HSE06 on r2SCAN geometries gives an O atom (bonded to 1 In and 2 Ga; to 2 In and 2 Ga without the defect; 3.62 Å from the defect) at interstitial H (charge +1; as a hydroxyl; nearest metals Zn at 2.2 Å, Zn at 2.4 Å, Zn at 2.7 Å, In at 2.7 Å and In at 2.9 Å) in InGaZnO4 in the amorphous phase (remark: such values missed their lab check; a learned potential made the glass) a C_Q(¹⁷O) of -3.36 MHz.